First-principles data

[DFT-LDA] triclinic Mg₂Cd₂Zn₂Se₃S₃ [P1, triclinic]: directional harmonic mean hole mass ⟨1/mh*⟩⁻¹ = 0.348 m_e, enthalpy of mixing ΔH_mix from the Cm end members MgCdZnSe₃ and MgCdZnS₃ = 1.794 meV atom⁻¹
[r2SCAN meta-GGA] Y2S2Te [P-3m1]: directional harmonic mean hole mass ⟨1/mh*⟩⁻¹ = 0.410 m_e
[mBJ] rhombohedral Mg₂TiGeO₆ [R3, rhombohedral]: directional harmonic mean hole mass ⟨1/mh*⟩⁻¹ = 1.941 m_e
[DFT-LDA] tetragonal Cs₃AgAuCl₂Br₃ [I4mm, tetragonal]: directional harmonic mean hole mass ⟨1/mh*⟩⁻¹ = 1.948 m_e
[DFT (PBEsol)] trigonal K₂SnCl₆ [P3̄m1, trigonal] (remark: doubtful): directional harmonic mean hole mass ⟨1/mh*⟩⁻¹ = 1.619 m_e
[r2SCAN meta-GGA] orthorhombic Mg₂ZnCd₂O₅ [Imm2, orthorhombic]: directional harmonic mean hole mass ⟨1/mh*⟩⁻¹ = 1.268 m_e, highest phonon frequency at q = 0 for the cell used in the calculation = 577.9 1/cm, enthalpy of mixing ΔH_mix from the Imm2 end members Mg₂Zn₃O₅ and Mg₂Cd₃O₅ = 1.047 meV atom⁻¹
[DFT (PBEsol)] rhombohedral RbAuF₆ [R3̄, rhombohedral]: directional harmonic mean hole mass ⟨1/mh*⟩⁻¹ = 4.625 m_e, polycrystalline shear modulus in the Voigt-Reuss-Hill approximation = 6.56 GPa, modulus of elasticity (Hill average) = 16.75 GPa, C11 = 22.02 GPa, C12 = 7.12 GPa
[mTASK] hexagonal NaBeSb [P6̄m2, hexagonal]: directional harmonic mean hole mass ⟨1/mh*⟩⁻¹ = 0.283 m_e
[PBEsol+U] monoclinic SrGeNb₂O₈ [C2/m, monoclinic]: directional harmonic mean hole mass ⟨1/mh*⟩⁻¹ = 1.566 m_e
[DFT (PBEsol)] rhombohedral HgAl₄As₄Se [R3m, rhombohedral]: directional harmonic mean hole mass ⟨1/mh*⟩⁻¹ = 0.239 m_e
[DFT (PBEsol)] MnMg3Se4 [P-42m] (remark: doubtful): directional harmonic mean hole mass ⟨1/mh*⟩⁻¹ = 1.215 m_e
[vdW-DF-cx] monoclinic Ba₂SrPbS₄ [P2/m, monoclinic] (remark: doubtful): directional harmonic mean hole mass ⟨1/mh*⟩⁻¹ = 0.535 m_e
[r2SCAN meta-GGA] rhombohedral Sr₂AsBr [R3̄m, rhombohedral]: directional harmonic mean hole mass ⟨1/mh*⟩⁻¹ = 0.703 m_e
[DFT (PBEsol)] orthorhombic Cd₅BeS₄Se₂ [Pmm2, orthorhombic]: directional harmonic mean hole mass ⟨1/mh*⟩⁻¹ = 0.287 m_e, polycrystalline shear modulus in the Voigt-Reuss-Hill approximation = 19.89 GPa, modulus of elasticity (Hill average) = 53.80 GPa, Poisson's ratio (Voigt–Reuss–Hill average) = 0.352, longitudinal wave speed cL in a polycrystal = 4.177 km/s
[r2SCAN meta-GGA] Cd2HgZnS4 [Cm]: directional harmonic mean hole mass ⟨1/mh*⟩⁻¹ = 0.326 m_e
[r²SCAN+rVV10] trigonal Cd₂Be₂SeTe₃ [P3m1, trigonal]: directional harmonic mean hole mass ⟨1/mh*⟩⁻¹ = 0.333 m_e